First-principles data

Crystal	Symmetry	System	Functional	Remark	Formation energy [eV]
AuInNi4	No. 216	neutral Vac_In center, 24-atom host supercell, chemical potentials taken from the elemental phases	AM05	not the ground state; doubtful: it includes the strain energy of another functional's geometry	2.68
Mg3Hf2TiN6	C2/m	neutral Mg vacancy (site 2 of 2), 36-atom cell, from the pure elements	MACE-MPA-0+D3(BJ) (machine-learned potential)	-	5.02
Ge3SbTe4Y8	No. 166	neutral Te_Ge center, 32-atom host supercell, chemical potentials taken from the elemental phases	r2SCAN	-	-0.88
W2TiMoTe8	P-6m2	neutral W vacancy, 36-atom cell, from the pure elements	HSE06	doubtful: it includes the strain energy of another functional's geometry	3.78
YFe4Ni8	C2/m	neutral Fe-on-Ni antisite (14-fold site), 26-atom cell, from the pure elements	PBEsol	doubtful: it relaxed to a cell whose proportions differ from the given one's by over 8%	0.00
AsGa3In3Sb5	No. 8	neutral In_Ga center (next to 4 Sb), 36-atom host supercell, chemical potentials taken from the elemental phases	HSE06	doubtful: it includes the strain energy of another functional's geometry	-0.03
AlAu4Sn3Sr2	No. 115	neutral Vac_Au center (site 2 of 3), 30-atom host supercell, chemical potentials taken from the elemental phases	SevenNet-l3i5 (machine-learned potential)	-	0.58
SSeTeZn3	No. 6	neutral Vac_Se center (site 1 of 2), 24-atom host supercell, chemical potentials taken from the elemental phases	r²SCAN+rVV10+SOC	-	3.69
AsSSc	No. 129	neutral S_As center, 48-atom host supercell, chemical potentials taken from the elemental phases	SevenNet-0 (machine-learned potential)	-	-0.31
PdSnTi6	No. 200	neutral Sn_Ti center, 32-atom host supercell, chemical potentials taken from the elemental phases	r2SCAN	-	0.16
IrNbO9W	No. 143	neutral W_i center, 36-atom host supercell, chemical potentials taken from the elemental phases	r2SCAN	doubtful	-7.75
MoNi2Pt	No. 139	neutral Vac_Ni center, 32-atom host supercell, chemical potentials taken from the elemental phases	optB88-vdW	doubtful: it includes the strain energy of another functional's geometry	1.48